DFT results

(0 0 1) orthorhombic NiGe surface (space group Pnma), 8.6 Å thin film by LDA => density of states within about 0.2 eV of the Fermi level 0.485 states/eV per atom
Ni3AuBi8 intermetallic (space group R-3), (0001) surface plane, 3.7 Å thin film by PBEsol (remark: doubtful) => density of states within about 0.2 eV of the Fermi level 0.515 states/eV per atom
Cu2Al intermetallic, film, in (001) orientation,, roughly 11 Å in thickness, outermost Al sites occupied by Sn by LDA (VWN) => density of states within about 0.2 eV of the Fermi level 0.334 states/eV per atom
MoRu2Ni2 intermetallic (space group I4mm), (1 1 0) surface plane, 3.7 Å thin film by HSE06 => density of states within about 0.2 eV of the Fermi level 0.787 states/eV per atom
barium palladium indium germanide (BaPd2InGe) (space group P4/nmm) by LDA => density of states within about 0.2 eV of the Fermi level 0.613 states/eV per atom
NbSiSe (space group P4/nmm), two-dimensional (2D) nanosheet, 1 monolayer by OFR2 => density of states within about 0.2 eV of the Fermi level 0.390 states/eV per atom
strontium palladium antimonide (SrPdSb), film, in (11-20) orientation,, approximately 9 Å thick, indexed in the ordered unit cell, with As on the outermost Sb sites by r²SCAN => density of states within about 0.2 eV of the Fermi level 0.759 states/eV per atom
FeCo4Ni7 intermetallic (space group P-1), (0 0 1) surface plane, 6.0 Å thin film by r²SCAN => density of states within about 0.2 eV of the Fermi level 0.888 states/eV per atom, spin polarisation near the Fermi level -67.59 %, largest spin moment on one atom 3.095 μB
(1 1 0) MnP-type PdSi surface (space group Pnma), 8.7 Å thin film by PBEsol => density of states within about 0.2 eV of the Fermi level 0.298 states/eV per atom
IrCoCuAl intermetallic, film, in (110) orientation,, slab thickness of about 8 Å by HSE06 => density of states within about 0.2 eV of the Fermi level 0.344 states/eV per atom, spin polarisation near the Fermi level -0.19 %, largest spin moment on one atom 2.042 μB
Y2Pt2In intermetallic (space group P4/mbm) by WC (remark: doubtful) => density of states within about 0.2 eV of the Fermi level 0.542 states/eV per atom
TiRhPtAu (space group I-4m2), (100) surface, 9.9 Å film by r²SCAN => density of states within about 0.2 eV of the Fermi level 0.644 states/eV per atom
hafnium zirconium titanium nitride (Hf2ZrTiN2) (space group Amm2), (0 1 0) surface plane, 15.0 Å thin film by LDA => density of states within about 0.2 eV of the Fermi level 0.716 states/eV per atom
(11-20) Ge3C surface (space group R-3m), 7.3 Å thin film by r²SCAN => density of states within about 0.2 eV of the Fermi level 0.329 states/eV per atom
yttrium carbide (Y2C), film, in (10-11) orientation,, roughly 9 Å in thickness, outermost Y sites occupied by Lu by PBEsol => density of states within about 0.2 eV of the Fermi level 1.011 states/eV per atom
strontium germanide (SrGe), film, in (001) orientation,, slab thickness of about 10 Å by LDA (remark: doubtful) => density of states within about 0.2 eV of the Fermi level 0.445 states/eV per atom
Hf2NiCu3Ga2 intermetallic (space group P3m1) by r²SCAN => density of states within about 0.2 eV of the Fermi level 0.400 states/eV per atom
V3Mo2Ru (space group P4/mmm), (110) surface, 6.4 Å film by r2SCAN+SOC => density of states within about 0.2 eV of the Fermi level 1.045 states/eV per atom
barium zinc aluminum germanide (BaZn2AlGe) (space group I4mm), (1 0 0) surface plane, 13.3 Å thin film by PBEsol => density of states within about 0.2 eV of the Fermi level 0.382 states/eV per atom
niobium telluride (Nb5Te4) (space group I4/m), (1 0 1) surface plane, 3.4 Å thin film by HSE06 => density of states within about 0.2 eV of the Fermi level 0.459 states/eV per atom
Ca2AgIn (space group Fm-3m), (110) surface, 5.3 Å film by PBEsol (remark: doubtful) => density of states within about 0.2 eV of the Fermi level 0.581 states/eV per atom
Cu2ZnO3 (space group Pmmn), (100) surface, 5.9 Å film by PBEsol => density of states within about 0.2 eV of the Fermi level 0.776 states/eV per atom
silver copper tin selenide (Ag2CuSnSe4) (space group I-42m), (1 0 0) surface plane, 8.5 Å thin film by HSE06 => density of states within about 0.2 eV of the Fermi level 0.290 states/eV per atom
CrIrGa2 intermetallic (space group Fm-3m), (1 1 0) surface plane, 6.4 Å thin film by PBEsol => density of states within about 0.2 eV of the Fermi level 0.548 states/eV per atom, spin polarisation near the Fermi level 10.47 %, largest spin moment on one atom 3.142 μB